Simulation summary

AuTa3 (Fm-3m, No. 225) was studied in GGA-PBE, where its compression modulus equals 198 GPa.